Formula & Functional & Result \\
\hline
isolated copper adatom on an unsupported 2H-WSe$_2$ monolayer & HSE06 & ground-state charge for electron chemical potential at midgap 1 e; upper end of the range of stable charges 1 e; most negative stable charge state 0.00 e \\
H_ad–Ta_Mo complex, free-standing 2H-phase MoS$_2$ single layer & r2SCAN+rVV10 & ground-state charge for electron chemical potential at midgap 0.00 e \\
C on Te's site in free-standing monolayer 2H-WTe2 & rev-vdW-DF2 & ground-state charge for electron chemical potential at midgap 0.00 e \\
substitutional Zr–Te vacancy complex, with Zr at the Mo site, in freestanding monolayer 2H-MoTe$_2$ & r2SCAN+rVV10 & ground-state charge for electron chemical potential at midgap -1 e \\
free-standing 1T-HfS$_2$ monolayer with one Hf atom replaced by vanadium & dielectric-dependent range-separated hybrid r2SCAN & ground-state charge for electron chemical potential at midgap -1 e; upper end of the range of stable charges 2 e; most negative stable charge state -2 e \\
Se vacancy in freestanding monolayer 1T-PtSe$_2$ & r2SCAN+rVV10 & ground-state charge for electron chemical potential at midgap 0.00 e \\
an adatom of P on free-standing monolayer h-BN & HSE06 & ground-state charge for electron chemical potential at midgap 0.00 e; upper end of the range of stable charges 1 e; most negative stable charge state -1 e \\
Ni substitutional at the Se site of freestanding single-layer InSe & r2SCAN+rVV10 & ground-state charge for electron chemical potential at midgap 0.00 e \\